Calculated properties

At the r2SCAN+rVV10 level, a free-standing (100) film of 8 cation layers cut from tetragonal (P42/nmc) HfO2 (indexed on a 3.6 × 3.6 × 5.2 Å cell, with 1 × (3 O replaced by 2 N) on each face per 37 Å² cell) (remark: not checked against measurements; it may have no barrier to the lower form; only metastable) shows an average metal–oxygen bond distance for surface O bonded to 2 cations of 2.03 Å, a mean Bader charge q$_B$ of μ_2-O at the surface of -1.34 e, an average metal–oxygen bond distance for surface O bonded to 3 cations of 2.11 Å and a mean Bader charge q$_B$ of μ_3-O at the surface of -1.32 e.
At the r2SCAN+rVV10 level, a freestanding (101)-oriented ZrO$_2$ thin film 5 cation layers thick, cut from the ferroelectric orthorhombic Pca2_1 phase (polar axis: c, adsorbates: none, face labels: as-cut polarization) (remark: not checked against measurements; the film left that phase as it relaxed, and what it became depends on the search) shows an avg. O bond length (O CN = 2, negative polar face) of 2.02 Å, an average Bader charge of 2-fold cation-coordinated oxygen at the negatively polarized surface of -1.26 e, an avg. O bond length (O CN = 3, negative polar face) of 2.12 Å and an average Bader charge of 3-fold cation-coordinated oxygen at the negatively polarized surface of -1.32 e.
According to r2SCAN+rVV10, a free-standing Hf$_{0.5}$Zr$_{0.5}$O$_2$ slab (parent phase: antipolar orthorhombic Pbca, orientation: (210), cation layers: 8) (indices in the a, b, c = 10.0, 5.2, 5.1 Å setting, Hf/Zr alternating plane by plane, adsorbate-free) (remark: not checked against measurements) has a mean cation–O bond length for 2-coordinate O on the lower-vacuum-level side of 2.00 Å, an average Bader charge of O bonded to 2 cations at the surface with the lower vacuum level of -1.25 e, a mean cation–O bond length for 3-coordinate O on the lower-vacuum-level side of 2.11 Å and an average Bader charge of O bonded to 3 cations at the surface with the lower vacuum level of -1.31 e.
At the r2SCAN+rVV10 level, a free-standing (100) film of 3 cation layers cut from rutile (P42/mnm) TiO2 (bare) (remark: not checked against measurements) shows an average metal–oxygen bond distance for surface O bonded to 2 cations of 1.84 Å, a mean Bader charge q$_B$ of μ_2-O at the surface of -1.06 e, an average metal–oxygen bond distance for surface O bonded to 3 cations of 1.99 Å and a mean Bader charge q$_B$ of μ_3-O at the surface of -1.22 e.
According to r2SCAN+rVV10, a freestanding rutile-type SnO$_2$ (P42/mnm) nanosheet with (110) faces and a thickness of 8 cation layers (unpassivated) (remark: not checked against measurements) has an average metal–oxygen bond distance for surface O bonded to 2 cations of 1.98 Å, a mean Bader charge q$_B$ of μ_2-O at the surface of -1.21 e, an average metal–oxygen bond distance for surface O bonded to 3 cations of 2.07 Å and a mean Bader charge q$_B$ of μ_3-O at the surface of -1.26 e.